DFT results

Si-N cleavage reaction in silicon nitride wet etching by aqueous HF2⁻ (model cluster Si(NH2)(OH)2-N(SiH3)2), 3 further explicit waters, etchant at 1 mol/L, associative path; LC-ωPBE-D3(BJ)/SMD//B3LYP-D4 (remark: this method missed its lab check; the change with temperature is unreliable; probably overstates the barrier, as another protonated group would leave first; ωB97M-V's Si-N barriers are far below those from measured etch rates); log10 of the pseudo-first-order Eyring rate constant per bond in s⁻¹ at 80 °C and 1 mol/L etchant 3.5
near-interfacial regular In-O bond in model 2 of the amorphous SiO2/InGaZnO4 stack, both layers being amorphous, 0.4 Å into the amorphous SiO2 from interface 1, total charge 0, reaction: In-O + NH3 → In-NH2 + H-O; RPBE (remark: one path at one site in one model; the bonds that change differ from those named; may include a change elsewhere in the stack; not checked against measurements); EIS relative to neutral site + NH3(g) 0.43 eV; transition-state energy relative to the isolated neutral site and gas-phase NH3 3.36 eV; final-state energy relative to the isolated neutral site and gas-phase NH3 2.91 eV
a free-standing (101) film of 8 cation layers cut from polar orthorhombic (Pca21) HfO2, polar axis c, with 4 H2O taken up on each face per 36 Å² cell; r²SCAN+rVV10 (remark: not checked against measurements; it may have no barrier to the lower form; only metastable); percent change in the distance between cation planes 7 and 8 with respect to the bulk (counting from the positively polarized surface) 2.3 %
a-Si:H supercell of composition H12Si108 (hydrogen atomic fraction 10%), reaction Si-H + H2O → Si-OH + H2 of one molecule with one Si-H bond, at one 1.49 Å bond picked as typical, with the attacked Si bonded to H at 1.49, H at 1.49, Si at 2.34 and Si at 2.36 Å, and the leaving H to 1 Si; r²SCAN+rVV10 (remark: this method missed its lab check on reaction energies; a learned potential made the glass; some cells of the glass have a lower form); ΔrG at 25 °C and gas partial pressures of 1 bar each, with the by-product released as a gas -0.61 eV; ΔrG at 400 °C and gas partial pressures of 1 bar each, with the by-product released as a gas -0.50 eV; ΔrG at 900 °C and gas partial pressures of 1 bar each, with the by-product released as a gas -0.38 eV